First-principles data

Within r2SCAN+rVV10, TlBaScBr6 (P321, No. 150) is found to have an E_form of -1.92 eV/atom.

In the lab, NbB2 (P6/mmm) shows a formation enthalpy of -60 kcal/mol (298 K). Within r2SCAN, NbB2 (niobium diboride) (R-3m, No. 166) is found to have an E_form of -0.72 eV/atom.